Simulation summary

formula  symmetry  case  theory  remark  result
ordered Ta0.75Nb0.25Se2  No. 187  neutral Nb-on-Ta antisite (Nb_Ta) (site 1 of 2), 36 atoms per supercell  LDA  -  N(E) within ~0.4 eV of EF 0.558 states/eV per atom
Fe3Sn(110)  No. 225  4.2 Å slab  PBEsol  -  γ_surf 1.6 J m-2
CaF2-type Al2Pt(110)  -  12.5 Å slab  PBEsol  -  N(E) within ~0.2 eV of EF 0.424 states/eV per atom
PdSeTe  No. 156  neutral Pd-site vacancy (V_Pd), 27 atoms per supercell  PBEsol  -  N(E) within ~0.4 eV of EF 0.440 states/eV per atom
O8Si2SnZr  No. 1  -  HSE06@PBE  -  computed VBM–CBM gap 5.1 eV
ordered W0.5Mo0.5Te2  No. 187  neutral W-site vacancy (V_W), 24-atom cell, chemical potentials of the pure elements  PBEsol  doubtful: it includes the strain energy of another functional's geometry  E_f 2.6 eV
orthorhombic perovskite NaO3Sb(100)  -  8.2 Å slab  PBEsol  -  electron affinity (EA) 5.3 eV
TiMoTe4  P-6m2  -  rev-vdW-DF2  -  lattice constant a 3.637 Å; lattice parameter c 13.79 Å
ordered Ge0.5Si0.5O2(001)  No. 4  21.1 Å slab  PW91  doubtful: it includes the strain energy of another functional's geometry  γ_surf 1.5 J m-2
MoS3TeW  No. 44  neutral Mo-site vacancy (V_Mo) (site 1 of 2), 24 atoms per supercell  PBEsol  -  total spin moment per cell 0.000 μ_B; maximum spin magnetic moment on a single atom 0.000 μ_B
C3NTa2W2  No. 42  -  rSCAN  doubtful: it includes the strain energy of another functional's geometry  mixing enthalpy with respect to Pmm2 TaWN2 and Pmm2 TaWC2 -139.7 meV/atom
Ni2GeSi  Pmn21  (100) surface, 8.5 Å film  SevenNet-0 (machine-learned potential)  -  γ_surf 1.3 J m-2